Computed values

AgAl5 in P-3m1, (10-10) surface, 12.4 Å film; LDA (remark: doubtful); WF: 4.46 eV
In$_{3}$ZrHf$_{3}$ in No. 176, neutral zirconium self-interstitial (Zr$_{\mathrm{i}}$), simulation box of 28 atoms; rev-vdW-DF2; density of states within about 0.4 eV of the Fermi energy: 0.734 states/eV per atom
Sc3CoIn in P63/mmc; PBEsol; bulk modulus B$_{0}$: 71 GPa
Bi$_{4}$GaIn$_{3}$Ba$_{4}$ in No. 156; PET-MAD-S 1.6 (machine-learned potential); volume: 36.7 A^3/atom
Zr3CN2 in P-6m2, O substituting for N (site 1 of 2), 1 in 12; SevenNet-l3i5 (machine-learned potential); substitution energy: -1.90 eV
rocksalt MnN, substitutional fluorine on the nitrogen site (F$_{\mathrm{N}}$), 1 out of 16; PBEsol (remark: not the ground state); density of states within about 0.4 eV of the Fermi energy: 0.652 states/eV per atom; spin polarization P close to the Fermi level: -14.29 %; total spin moment m$_{s}$ of the cell: 41.79 μ_B; max. atomic spin moment m$_{s}$: 2.516 μ_B
CsRbAg2SSe in Pm; AM05; computed band gap: 1.78 eV
BaMg2PtAu in I4mm, (100) surface, 4.4 Å film; r²SCAN+D3(BJ); γ$_{surf}$: 1.00 J m⁻²
IrMnLiO$_{6}$ in No. 149, (11-20) facet, film thickness 7.5 Å; r²SCAN+rVV10 (remark: doubtful); ionization energy: 6.81 eV
beta-Nb$_{2}$C, (11-20) facet, film thickness 10.8 Å; r²SCAN+SOC; WF: 3.26 eV
AlMoHf$_{6}$ in No. 139; LDA (remark: doubtful: it includes the strain energy of another functional's geometry); ΔH$_{f}$: -0.09 eV/atom
AuLa$_{2}$Sb$_{4}$ in No. 115; rSCAN; density of states within about 0.4 eV of the Fermi energy: 0.431 states/eV per atom
TiMoS2Se2 in P3m1, neutral Ti vacancy, 24-atom cell; HSE12 (remark: doubtful: the cell, or its vacuum, may be too small for this result); density of states within about 0.4 eV of the Fermi energy: 0.004 states/eV per atom
Al$_{2}$Ga$_{3}$As$_{3}$Sb$_{2}$ in No. 8; PBEsol; volume: 25.0 A^3/atom
TlY$_{2}$CsSe$_{4}$ in No. 187, (11-20) facet, film thickness 8.3 Å; optPBE-vdW (remark: doubtful: it includes the strain energy of another functional's geometry); γ$_{surf}$: 0.58 J m⁻²
Sn$_{4}$AuNi in No. 123; r²SCAN+rVV10; density of states within about 0.4 eV of the Fermi energy: 0.416 states/eV per atom
hexagonal Y$_{2}$O$_{3}$ in No. 164; DD-RSH-CAM; computed largest E$_{g}$ near the Fermi energy: 7.182 eV; computed HOMO-LUMO energy gap ΔE$_{HL}$: 7.182 eV; vs experimental value: Y2O3 (Ia-3): band gap 5.6 eV (approximate)
WTa$_{2}$C$_{3}$ in No. 139; PET-OMAD-S (machine-learned potential); ΔH$_{f}$: -0.38 eV/atom
delta-Cr, (001) facet, film thickness 6.2 Å; MACE-MPA-0 (machine-learned potential); γ$_{surf}$: 3.10 J m⁻²; vs experimental value: Cr (Im-3m): mean surface energy 2.3 J/m² (at the melting point)
SnAlMg$_{4}$ in No. 123; PBEsol; elastic constant C$_{33}$: 64.64 GPa; elastic constant C$_{44}$: 27.91 GPa; isotropic Poisson ratio (VRH): 0.277; polycrystalline P-wave velocity: 5.146 km s⁻¹; v$_{t}$ (polycrystal): 2.858 km s⁻¹; θ$_{D}$ from the mean sound velocity: 324.9 K
Ga$_{2}$FeLa$_{8}$ in No. 2, substitutional barium on the lanthanum site (Ba$_{\mathrm{La}}$) (next to 4 Ga and 10 La), 1 out of 24; TM; density of states within about 0.4 eV of the Fermi energy: 0.995 states/eV per atom
VCr2 in I4/mmm, (001) surface, 4.3 Å film; PBEsol+SOC (remark: doubtful); WF: 3.84 eV
Zn$_{3}$CdS$_{3}$Se in No. 28, substitutional indium on the cadmium site (In$_{\mathrm{Cd}}$), 1 out of 4; PET-OMat-S+D3(BJ) (machine-learned potential); substitution energy: 0.66 eV
La$_{6}$As$_{3}$TeSe$_{2}$ in No. 2; LDA; density of states within about 0.4 eV of the Fermi energy: 0.370 states/eV per atom